intermetallic RhPd2Be3 in P-3m1 was studied in r2SCAN, where its formation energy equals -0.66 eV per atom. CaBi2O(BO3)2 in P63/m was studied in G₀W₀@r2SCAN (with r2SCAN's spin-orbit coupling added), where its calculated lowest direct G₀W₀ quasiparticle gap including SOC equals 4.03 eV and its calculated E_g,dir − E_g (G0W0+SOC) equals 0.00 eV. Within r2SCAN, the L12 TaRh3 (110) surface is found to have a workfunction of 4.26 eV. Within r2SCAN, the (31-1) face of tantalum chromium carbide Ta2Cr2C3 in C2/m is found to have a workfunction of 4.08 eV. the Mn5Si3-type Nb5Si3 (10-11) surface was studied in r2SCAN, where its workfunction equals 3.88 eV. intermetallic MnCo2Ga3 in P4/mmm was studied in r2SCAN, where its formation energy equals -0.17 eV per atom. Within r2SCAN, from the Fermi surface, intermetallic Cu3In in Pmmn is found to have a mean intraband plasma frequency of 8.23 eV. the delta-AuSn (11-24) surface was studied in r2SCAN, where its surface energy equals 0.71 J m⁻².